DFT results

Wulff shape of cubic P-43m HfO2, bare, built from the faces (111) by r²SCAN+rVV10 (remark: not checked against measurements; rests on films that keep their phase only while their symmetry is held) => area share of the (111) faces 100 %